Calculated properties

formula	system	method	remark	result
a-InGaZnO4 obtained at a quenching rate of 3 K ps⁻¹	O atom (neighbours Ga at 1.85 Å (which has 4 O), In at 2.06 Å (5 O), In at 2.26 Å (5 O); 3.21 Å from the defect) at an O vacancy (charge 0; the missing O was bonded to 3 In and 1 Zn; nearest metals Zn at 1.7 Å, In at 1.8 Å, In at 2.6 Å, In at 3.1 Å and In at 3.3 Å), convolved with a 1 eV broadening function, energies calibrated on the observed peak of ZnO	r²SCAN with half a core hole	not checked against measurements; a learned potential made the glass	oxygen K-shell absorption cross-section σ at the spectrum's only peak 1.38 Mb
amorphous In-Ga mixed oxide with a molar In-to-Ga ratio of 1:5	O atom (neighbours Ga at 1.83 Å (which has 4 O), Ga at 1.92 Å (5 O), Ga at 2.05 Å (5 O)), quenched sample no. 1, free of defects, convolved with a 1 eV broadening function, energies calibrated on the observed peak of ZnO	r²SCAN with half a core hole	not checked against measurements; a learned potential made the glass	X-ray absorption cross-section σ at O K-edge peak 1 of 3 1.17 Mb; X-ray absorption cross-section σ at the 2nd of 3 O K-edge peaks 0.77 Mb; σ_abs at the 3rd of 3 O K-edge peaks 0.50 Mb